Formula & System & Theory & Remark & Result \\
\hline
amorphous Ga-Zn oxide (Ga:Zn = 1:2) & 84 O atoms, defect-free, quenched sample 1 & r2SCAN & such values missed their lab check; a learned potential made the glass & overall mean magnitude of the ¹⁷O NMR quadrupolar coupling C_Q 3.60 MHz; average magnitude of C_Q(¹⁷O) for the 40 O atoms bonded to 3 metals 4.60 MHz; average magnitude of C_Q(¹⁷O) for the 44 O atoms bonded to 4 metals 2.69 MHz \\
[1-100] symmetric tilt grain boundary with (22-43) boundary plane in hcp Os & - & r2SCAN & not checked against measurements & separation energy per unit area with respect to the crystal's relaxed free surfaces 5.72 J m-2; Griffith work of fracture of the perfect crystal on the boundary planes 8.40 J m-2 \\
anatase TiO2:Sc,Sb (2 Sc and 2 Sb at Ti sites, 8-formula-unit cell) & energetically most favorable arrangement found, stress-free cell (P2221), referred to ideal anatase axes with a ≤ b, mechanically clamped single-domain response at 0 K & LDA & the same calculation in r2SCAN+rVV10 missed its lab check & ΔD/(ε0 ΔE) along b between E = ±1 MV/cm 19.0; field-induced polarization along b at 1 MV/cm 1.59 μC/cm2; energy-storage density W at E = 1 MV/cm (E ∥ b) 0.79 J/cm³ \\
α-cristobalite SiO2(101) slab with single (Q3) silanols at a coverage of 4.9 nm⁻² & Cl atom (in CHCl2HfO2; bonded to Hf; one of 2 alike) of the adsorbed product of the step O-HfCl3* + HCOOH → O-HfCl2(O2CH)* + HCl (earlier: HfCl4 binds at O-H and loses Cl as HCl), 0.61 nm⁻² coverage & PBEsol ΔSCF on r2SCAN+rVV10 geometries & not checked against measurements; the product may have lower forms & Cl 2p3/2 core-electron binding energy shift (ΔCEBE) relative to Cl bound to Hf in an isolated HfCl4 molecule -1.32 eV \\
one nitrogen atom introduced into the amorphous Ta4N5 structure & in one cell, at the highest saddle of the easiest endless path, with nearby atoms N 1.39, Ta 2.03, Ta 2.07, Ta 2.41 Å away, without zero-point energy & RPBE on rescaled r2SCAN geometries & not checked against measurements; an unconverged hop may be higher; exchange with the host's own atoms wasn't searched, and may be easier; for H in metallic glasses such barriers are mostly above the measured ones; a learned potential made the glass & Ea,perm (per atom, vs. N2 gas) 2.06 eV; diffusion barrier 3.35 eV \\
tetragonal tin monoxide & interstitial Cr atom (Cr_i) & r2SCAN+rVV10 & - & Bader charge of the Cr atom in charge state +1 1.40 e \\
Ruddlesden-Popper Sr2TiO4 with 2 La for Sr and 2 Sc for Ti in 4 formula units & lowest arrangement found, stress-free, space group Pc, the ideal Ruddlesden-Popper cell's axes a ≤ b, single domain at 0 K and fixed strain & r2SCAN+rVV10 with PBEsol's Born charges and ε∞ & this method missed its lab check & mean static dielectric constant ε0 25.8; static relative permittivity along the a axis 28.9; static permittivity in the b direction 28.9; c-axis static κ 19.6 \\
ring-opening reaction of cyclo[CCCCHCHCH]* to adsorbed CCHCHCHCC over Ir(211) & - & RPBE//rev-vdW-DF2 & - & energy barrier for the surface reaction from the adsorbed initial state 1.16 eV \\
hydroxylated m-ZrO2(-111) with 4.5 bridging OH/nm² & reaction [C4H10O3P]H* + MoO2Cl2 → [C4H10O3P]MoO2Cl* + HCl at a full inhibitor layer of butylphosphonic acid (bound by BuPO3H2 + OH* → PC4H10O3* + H2O; 4.5 per nm²), supercell area 1.33 nm², p_gas = 10 Pa & transition-state theory on rev-vdW-DF2//r2SCAN+rVV10 & not checked against measurements; a chelated product may be lower; the reference layer relaxed to a lower form; the separated products may be too high; with estimated vibrations & Arrhenius activation energy for desorption of the gaseous product at 400 °C 0.42 eV; log10(k_des/s⁻¹) of the gaseous product at 400 °C 11.9 \\
4-atom Cu cluster on bare hexagonal La2O3(0001) & prior to any reaction with the substrate & PBEsol & the same calculation in r2SCAN+rVV10 missed its lab check & energy of the heaped or upright form less the flat-lying form 0.32 eV \\
bare W(110) & TaCl5 adsorbed on a full inhibitor layer of (dimethylamino)trimethylsilane (bound by SiMe3(NMe2) → SiC5H14N* + ½ H2; 2.0 per nm²), less one molecule per cell,, 1.48 nm² cell & r2SCAN+rVV10 & - & d(Cl_ads–W_surf), shortest 2.48 Å; d(Ta_ads–W_surf), shortest 2.69 Å; z-position of the precursor Ta relative to the top heavy atom of the undisturbed layer -2.6 Å; adsorbate net charge from Bader analysis -1.55 e \\
amorphous In-Ga-Zn oxide (In:Ga:Zn = 4:2:3) & Ga atom (bonded to 4 O; 2.39 Å from the defect) at interstitial H (charge -1; as a hydroxyl; nearest metals Ga at 2.4 Å, Zn at 2.6 Å, Zn at 2.8 Å, In at 2.9 Å and Ga at 3.0 Å) & LAK on r2SCAN geometries & such values missed their lab check; a learned potential made the glass; metals trap two of the electrons, and in HSE06 such forms are almost never as stable as charge +1 & ⁷¹Ga C_Q 15.5 MHz \\